Computed values

We ran SG4 on Zr$_{2}$Ti$_{2}$VN$_{5}$ [#107] and found that its density of states within about 0.4 eV of the Fermi energy is 0.526 states/eV per atom.
We ran PBEsol on Cs$_{2}$KRbCa$_{4}$Bi$_{4}$ [#107] (remark: doubtful) and found that its static ε$_{r}$ is 13.
We ran r2SCAN on PbMn$_{2}$Cl$_{6}$ [#162] and found that its ΔH$_{f}$ is -1.5 eV atom⁻¹.
We ran r2SCAN on Au$_{6}$In$_{3}$Sb$_{2}$ [#14] and found that its unit-cell parameter a is 6.626 Å, its b is 7.630 Å, its unit-cell parameter c is 9.720 Å, its mass density is 11.96 g/cm3, its average nearest-neighbor distance is 2.753 Å and its β angle of the conventional unit cell is 90.14 °.
When a cobalt substitutional on silicon in TaSi$_{2}$ [#153] (substituted fraction x = 1/18) is calculated with HSE06 (remark: doubtful: it includes the strain energy of another functional's geometry), the substitutional energy is 1.0 eV.
When the (010) surface of Cd$_{4}$HgSe$_{2}$Te$_{3}$ [#160] (9.0 Å thick film) is calculated with r2SCAN+D3(BJ), the electron affinity (EA) is 4.0 eV.
When VRuNi$_{2}$Si$_{5}$ [#44] is calculated with SevenNet-l3i5 (machine-learned potential), the atomic volume is 14 A^3/atom.
We ran PET-OMat-S (machine-learned potential) on the (001) surface of Zr$_{2}$TiRh$_{3}$ [#71] (21.9 Å thick film) and found that its surface formation energy is 1.3 J/m^2.
When neutral hafnium on the palladium site in Hf$_{2}$PdNi$_{3}$Al$_{2}$ [#156] (32 atoms per supercell, pure elements as reference) is calculated with mBEEF (remark: doubtful: it includes the strain energy of another functional's geometry), the formation enthalpy is 3.2 eV.
We ran PBEsol on a neutral tin-site vacancy in Pd$_{9}$AgSn$_{2}$ [#123] (24-atom simulation cell) and found that its density of states within about 0.4 eV of the Fermi energy is 0.905 states/eV per atom.
When CaCoOS [#36] is calculated with r2SCAN, the unit-cell parameter a is 3.740 Å, the b is 6.493 Å and the unit-cell parameter c is 10.95 Å.
We ran r2SCAN on the (11-20) surface of Mg2Au4AgAl [R-3m] (4.5 Å film) and found that its average nearest-neighbor distance is 2.677 Å, its height difference between the highest and lowest nuclei in the film is 2.501 Å and its closest atom–atom distance is 2.594 Å.
When Mg2Sc2RhAg3 [I4/mmm] is calculated with r2SCAN+rVV10, the ΔH$_{f}$ is -0.4 eV atom⁻¹.
We ran HSE06 on the (010) surface of TaPd$_{6}$Cu$_{5}$ [#65] (17.6 Å thick film) and found that its E$_{vac}$ − E$_{F}$ is 4.4 eV.
We ran PBEsol on the (101) surface of IrNiSn$_{4}$ [#123] (7.2 Å thick film) and found that its E$_{vac}$ − E$_{F}$ is 4.3 eV.
We ran HSE06 on a phosphorus substitutional on oxygen (next to 2 Ta) in cubic pyrochlore Ca$_{2}$Ta$_{2}$O$_{7}$ (substituted fraction x = 1/28) and found that its theoretical widest gap in the density of states around E$_{F}$ is 1.229 eV, its theoretical gap between the highest occupied and lowest unoccupied levels is 1.229 eV, its net spin magnetisation per cell is 1 Bohr magnetons and its maximum local spin moment is 0.464 Bohr magnetons.